Calculated properties

Rh(CH2CHCH2)3 adsorbed on Rh(211) precovered with 7.9 O per nm², 1.78 nm² cell | r²SCAN+rVV10//rev-vdW-DF2 (remark: the same calculation in rev-vdW-DF2 missed its lab check on clean surfaces; the slab's lower magnetic state isn't used) | adsorption energy ΔE_ads (exothermic negative) -2.52 eV
bare TiN(100), C atom (in C10H24N3W; bonded to 3 H and C; one of 6 alike) of the adsorbed product of the step W(NtBu)2(NMe2)2 → W(NtBu)2(NMe2)* + NMe2*, coverage 0.86 per nm² | r²SCAN on r²SCAN+rVV10 geometries (remark: the product may have lower forms) | ground-state Bader charge of C 0.05 e | initial-state C 1s CLS range over like atoms (max − min) 0.24 eV
Si dangling bond back-bonded to three Si atoms near the HfO₂/Si(001) interface, 0.6 Å into the Si from interface 1, the upper (001) face of Si against HfO2, total charge 0, reaction: Si-H + H′2 → Si-H′ + HH′ | r2SCAN (remark: one path at one site in one model; an end point may not be fully relaxed; more than one step, with one saddle converged; the same calculation in HSE06 missed its lab check) | saddle-point energy measured from the neutral passivated site and a gas-phase H₂ molecule at infinite separation 2.49 eV
interstitial Mn in amorphous Si₃N₄, ε_F = E_g/2, referenced to the VBM | r²SCAN+rVV10 on r²SCAN geometries (remark: not checked against measurements; a learned potential made the glass; no lower charge was tried; the guest binds to a flaw of the glass in some cells) | ground-state charge state 0.00 e
gas-phase ligand exchange Ta((CH3)3CN)(N(CH3)2)3 + BH3 → TaH((CH3)3CN)(N(CH3)2)2 + BH2N(CH3)2 | transition-state theory with Eckart tunneling on PBE0-D3(BJ)//ωB97X-D3(BJ) (remark: not checked against measurements; in ωB97M-V at 300 °C it's limited by collisions, so only an upper bound; overstated, as the saddle lies below the reactants) | decadic logarithm of the reaction rate constant in cm³ per molecule per second at 100 °C in the high-pressure limit -9.2 | decadic logarithm of the reaction rate constant in cm³ per molecule per second at 200 °C in the high-pressure limit -9.2 | decadic logarithm of the reaction rate constant in cm³ per molecule per second at 300 °C in the high-pressure limit -9.1 | decadic logarithm of the reaction rate constant in cm³ per molecule per second at 400 °C in the high-pressure limit -9.1
clean β-Si₃N₄(0001) slab, C atom (bonded to H, 2 C and Pt; one of 2 alike) of intact adsorbed Pt(MeCp)Me3, coverage 0.67 × 10¹⁴ cm⁻² | HSE06 ΔSCF on r²SCAN+rVV10 geometries (remark: not checked against measurements; the surface is metastable, as it has a lower form; partly dissociated, with a bond stretched by over 18%; at best metastable, as a reacted form is lower) | core-level C 1s binding-energy shift (relative to C bonded to H, 2 C and Pt in gaseous Pt(MeCp)Me3, a mean over 2 such atoms) 0.09 eV
diamond cubic Si (Fd3̄m), nearest-neighbor Sn_Si–Coᵢ pair, charge +1, spin 1, about C2v symmetry, nucleus: Sn with 4 Si at 2.52 to 2.57 Å and 1 Co at 2.85 Å, part of the defect, 2.85 Å from the atom with the most spin | DD-PBE0 on HSE06 geometries | ∫(ρ↑ − ρ↓) dV over the atom's Voronoi cell -0.006 electrons
TaN (P6̄m2), sulfur interstitial migration, S on the N site with that N atom displaced, slowest direction, along [001] | r²SCAN+rVV10 + harmonic transition-state theory on rescaled r²SCAN geometries and vibrations (remark: not checked against measurements; the small cell strains the interstitial, raising its energy; the small cell strains the saddle, raising its energy; a lower path may have been missed; most of the impurity would be trapped at vacancies, so a measured diffusivity would be lower) | log₁₀[D(100 °C)/(m² s⁻¹)] -90.9 | log₁₀[D(400 °C)/(m² s⁻¹)] -53.5 | log₁₀[D(800 °C)/(m² s⁻¹)] -36.2 | diffusion activation energy Q (from the slope of the Arrhenius plot at 400 °C) 6.21 eV | log10 of the diffusion pre-exponential factor D_0 (m²/s) at 400 °C -7.0
gas-phase dissociative electron attachment e⁻ + P(NEt2)2(OH) → P(NEt2)(OH)⁻ + NEt2 | r²SCAN-D4//ωB97X-D3(BJ) (remark: not checked against measurements) | thermodynamic threshold energy at 0 K 2.26 eV
Zr₂Al₂O₇ (amorphous), reaction Zr-O + HBr → Zr-Br + H-O of one molecule with one Zr-O bond, reacting Zr–O bond of 2.15 Å, one selected for a low-lying TS, attacked Zr 7-fold coordinated by O, leaving O with 2 Al and 1 Zr neighbours at 103° and 129° to the bond, product state | r²SCAN+rVV10 (remark: a learned potential made the glass; other bonds change too; the molecule splits at another bond first; the attacked bond doesn't fully break) | interatomic distance from the attacked Zr center to the leaving-group O 2.37 Å | Zr–Br_mol distance at the attacked Zr 3.08 Å | r(Br_mol···H_transferred) 2.44 Å | distance d(O–H) between the leaving and transferred atoms 1.01 Å
amorphous In-Ga-Zn oxide (In:Ga:Zn = 1:2:1), O atom (bonded to 1 In, 1 Ga and 1 Zn at 1.81 to 2.13 Å), defect-free, quenched sample 6 | r²SCAN with semicore states (remark: such values missed their lab check; a learned potential made the glass) | ¹⁷O C_Q 3.80 MHz
Si solute atom at the [11̄0]-axis Σ3 symmetric tilt CSL boundary on the (111) plane of bcc Ta, 1 solute atom per 0.76 nm² | PBEsol (remark: the same calculation in r2SCAN missed its lab check) | solute segregation energy to the lowest-energy site from a substitutional site in bulk Ta (negative if bound) -1.63 eV
gaseous V(NH2)3, name: triamidovanadium | binary-encounter-Bethe (BEB) theory on G0W0 levels//ωB97X-D3(BJ) (remark: not checked against measurements) | total ionization cross section at an incident electron energy of 50 eV 12.7 Å² | total ionization cross section at an incident electron energy of 70 eV 13.5 Å² | total ionization cross section at an incident electron energy of 100 eV 13.3 Å² | total ionization cross section at an incident electron energy of 200 eV 10.8 Å² | total ionization cross section at an incident electron energy of 500 eV 6.51 Å² | total ionization cross section at an incident electron energy of 1000 eV 3.99 Å²
initially bare Si-Co-Si-trilayer-terminated CoSi₂(111) after adsorption of 12.8 Br per nm², reaction Br(g) → Br(surface), 1.10 nm² supercell | r²SCAN+rVV10 (remark: not checked against measurements; a rebuilt layer, which a real surface needn't reach) | mean differential reaction energy over the range from zero to this coverage -2.66 eV
adsorbed CH₃N(CH₃)CH₂C(CH₃)O → adsorbed CH₃N(CH₃)CHC(CH₃)O + adsorbed H on η2-CuAl(001) with Al/Cu termination, lattice axes labelled so that b < c < a | rev-vdW-DF2 (remark: not checked against measurements) | reaction energy with each species adsorbed separately 0.25 eV
gaseous CoHF, name: fluorohydridocobalt | binary-encounter-Bethe (BEB) theory on G0W0 levels//ωB97X-D3(BJ) (remark: not checked against measurements) | total ionization cross section at an incident electron energy of 12 eV 0.0418 Å² | total ionization cross section at an incident electron energy of 15 eV 0.515 Å² | total ionization cross section at an incident electron energy of 20 eV 1.59 Å² | total ionization cross section at an incident electron energy of 30 eV 3.08 Å² | total ionization cross section at an incident electron energy of 50 eV 4.48 Å² | total ionization cross section at an incident electron energy of 70 eV 4.99 Å²
nitrogen on the oxygen site near the interface of a-Al₂O₃ on a-In₃GaZn₂O₈, d_int = 2.4 Å (in a-In₃GaZn₂O₈, from interface #1) | HISS (remark: one site in one model; the glass itself may hold the carrier; the same calculation in HSE06 missed its lab check) | E(0/-1) − E_V, with E_V of amorphous In₃GaZn₂O₈ 2.93 eV
CaTiO₃ (perovskite, 8 f.u. cell, 4 Na in place of Ca, 4 Ta in place of Ti), one SQS supercell relaxed to zero stress, P1 symmetry | HSE06 on r²SCAN+rVV10 geometries (remark: not checked against measurements) | calculated band gap 4.09 eV
reactant complex of the gas-phase protolysis Cu(dmap)2 + CH3OH → Cu(CH3O)(dmap) + Hdmap, doublet; Hdmap: 1-dimethylamino-2-propanol, dmap: 1-dimethylamino-2-propoxide | r²SCAN-D4//ωB97X-D3(BJ) (remark: not checked against measurements) | ΔH(298 K) relative to separated reactants -49.4 kJ mol⁻¹
amorphous In-Ga oxide (In:Ga = 2:1), In atom (neighbours O at 2.06, 2.08, 2.08, 2.13 and 2.26 Å; nearest metal In at 3.10 Å; 2.07 Å from the defect) at an O vacancy (charge +2; the missing O was bonded to 2 In and 2 Ga; nearest metals In at 2.1 Å, Ga at 2.2 Å, In at 2.2 Å, Ga at 2.5 Å and Ga at 3.7 Å) | r²SCAN ΔSCF (remark: not checked against measurements; a learned potential made the glass; without the cell's charged background, about 0.2 eV higher per unit of positive charge) | In 3d core-level binding energy shift relative to the In average in the defect-free film 0.16 eV
H-covered Ge(100)-(2×1) at 1 ML (one H per dimer atom), reaction Ge-H* + ZrCp(NMe2)3 → Ge-Zr(C5H5)(NMe2)2* + HNMe2 (ligand exchange on a hydrogen-ended surface), 1.28 nm² supercell | RPBE//r²SCAN+rVV10 (remark: not checked against measurements) | adsorption energy of the reactant before it reacts (negative values mean binding) 0.63 eV | reaction energy ΔE, separated reactants → separated products 0.28 eV | pre-desorption reaction energy, from separated reactants to adsorbed products 0.78 eV | desorption energy of the gaseous product -0.50 eV
TaAs (I41md), free-standing 0.59 nm thick (001) film, 4 atomic layers, unlike faces with the top one Ta-terminated, with 8.4 F atoms/nm² adsorbed in an ordered layer on the top face | r2SCAN | relaxed interlayer distance between layers 1 and 2 from the top 0.920 Å | relaxed interlayer distance between layers 2 and 3 from the top 1.991 Å | relaxed interlayer distance between layers 3 and 4 from the top 1.024 Å
C-type Y₂O₃, Sc_Y center, Y site type: 6 × O at mean 2.28 Å, spin polarization 1 μB at q = +1 and 0 μB at q = 0 | HSE06 (remark: the host itself traps this carrier about as well) | transition level ε(+/0) measured from the VBM 0.27 eV | transition level ε(+/0) measured down from the CBM 5.39 eV
encounter complex of WBr₅ and SiHCl preceding the gas-phase insertion that yields W(SiHBrCl)Br₄, spin doublet | ωB97X-D3(BJ) | interatomic distance R(W-Br) for the bond cleaved during the reaction 2.62 Å | W-Br MBO (bond broken on reaction) 0.57 | r(W–Si) for the bond made in the reaction 3.17 Å | Mayer bond index of the W-Si bond that the reaction creates 0.20 | r(Si–Br) for the bond made in the reaction 2.41 Å | Mayer bond index of the Si-Br bond that the reaction creates 0.77
monoclinic HfO₂, nearest-neighbor Nb_Hf–Sr_Hf pair, charge -2, spin 1/2, about C1 symmetry, nucleus: Nb with 7 O at 1.93 to 2.32 Å, part of the defect and with the most spin | HSE06 (remark: not checked against measurements) | nuclear quadrupole coupling constant for niobium-93 -108 MHz | EFG asymmetry parameter η 0.63
amorphous In-Zn-O with In:Zn = 2:1, Zn atom (neighbours O at 1.93, 1.99, 1.99 and 2.06 Å; nearest metal Zn at 2.92 Å; 2.44 Å from the defect) at interstitial H (charge +1; as a hydroxyl; nearest metals Zn at 2.4 Å, Zn at 2.6 Å, In at 2.7 Å, In at 2.9 Å and In at 2.9 Å) | LAK on r²SCAN geometries (remark: such values missed their lab check; a learned potential made the glass; the sign means little, as η is near 1) | ⁶⁷Zn C_Q 23.8 MHz | EFG asymmetry parameter η 0.99
a 3-atom Mg cluster on bare RuO2(110), unreacted with the surface | RPBE (remark: the same calculation in r2SCAN+rVV10 missed its lab check; rests on an intact structure that is metastable against reacting with the surface; the slab's magnetism may be an artefact) | heaped or upright minus flat-lying energy difference 1.74 eV
amorphous Ga-Zn-O with Ga:Zn = 2:1, Ga atom (bonded to 4 O; 3.71 Å from the defect) at an O vacancy holding one H (charge +1; as H on metal; the missing O was bonded to 2 Ga and 1 Zn; nearest metals Ga at 1.8 Å, Zn at 2.1 Å, Ga at 2.7 Å, Ga at 3.6 Å and Ga at 3.6 Å) | r2SCAN (remark: such values missed their lab check; a learned potential made the glass) | quadrupole interaction constant C_Q of the ⁷¹Ga nucleus -15.2 MHz | EFG asymmetry parameter η 0.89
bixbyite In₂O₃, nearest-neighbor N_O–Zn_In pair, charge +1, spin 1/2, on the In site with 6 O at a mean 2.19 Å, about C1 symmetry, nucleus: In with 5 O at 2.09 to 2.19 Å, 3.44 Å from the atom with the most spin | PBEsol on HSE06 geometries (remark: the isotropic part lacks core polarization) | Fermi contact hyperfine parameter a of ¹¹⁵In -2.98 MHz | ¹¹⁵In dipolar hyperfine coupling T (A∥ = A_iso + 2T) 1.90 MHz
a free-standing (010) film of 6 cation layers cut from polar orthorhombic (Pca21) Hf0.5Zr0.5O2, polar axis c, Hf and Zr in alternate planes, with 1 HCl taken up on each face per 27 Å² cell | LDA on r²SCAN+rVV10 geometries (remark: not checked against measurements; the bare film is only metastable) | [E(slab + n HCl) − E(bare slab) − n E(HCl)]/n -2.343 eV
a-HfO₂-coated a-Al₂O₃, O atom (bonded to 4 Hf at 2.05 to 2.37 Å; 2.3 Å from the defect's centre; 2.4 Å into the amorphous HfO2 from the interface) at interstitial H (charge -1; 3.5 Å into the amorphous HfO2 from the interface) in a stack | HSE06 (remark: one small model of the interface; includes a wider rearrangement of the stack) | IAO-derived net atomic charge q(O) in the ground state -0.78 e
MoSi₂ (I4/mmm), Mn_Mo center | r2SCAN | net Bader charge of manganese 0.13 e | Mn site moment, m(Mn) 0 μ_B | relaxation volume -5.4 Å3 | shortest manganese-silicon distance 2.57 Å | shortest manganese-molybdenum distance 3.18 Å